First-principles data

AsBiSe3 (R3m, rhombohedral); MACE-MPA-0+D3(BJ) (machine-learned potential); compression modulus 44 GPa
La3P2S (P-3m1, trigonal); DFT (PBEsol); compression modulus 81 GPa
Al2Ir5La (I4/mmm, tetragonal); PET-OMat-S (machine-learned potential); compression modulus 190 GPa
LuMoN3 (Cmcm, orthorhombic); DFT (r2SCAN); compression modulus 162 GPa
GaAlAsN (P3m1); DFT (PBEsol); compression modulus 96 GPa
BaIrRh (Imma, orthorhombic); MACE-MPA-0 (machine-learned potential); compression modulus 112 GPa
InLaS2 (R-3m, rhombohedral); optB88-vdW; compression modulus 42 GPa
AgNaS4SnZn (I-4, tetragonal); DFT-LDA; compression modulus 56 GPa
Ir3W (Pm-3m, cubic); PET-OMAD-S (machine-learned potential); compression modulus 343 GPa
Ga4In2N2SbAs3 (P1); DFT (PBEsol); compression modulus 80 GPa
CSi5 (P2/m); PET-OMAD-S (machine-learned potential); compression modulus 106 GPa
Al2Ga2N3P (Cmm2, orthorhombic); DFT (PBEsol); compression modulus 150 GPa